DFT results

Crystal; System; Method; Remark; Ground-state intrinsic atomic orbital charge q_IAO of As [e]
epitaxial Al0.25Ga0.75As on GaAs(001) with no misfit strain relaxation; "As atom (bonded to 1 Al at 2.43 Å and 3 Ga at 2.45 to 2.46 Å; 4.0 Å from the defect's centre; 4.9 Å into the Al0.25Ga0.75As from the interface) at Ga on As's site (charge 0; spin moment 2 μB; 4.9 Å into the Al0.25Ga0.75As from the interface) in a stack"; HSE; "one small model of the interface; the alloy is an ordered stand-in"; -0.13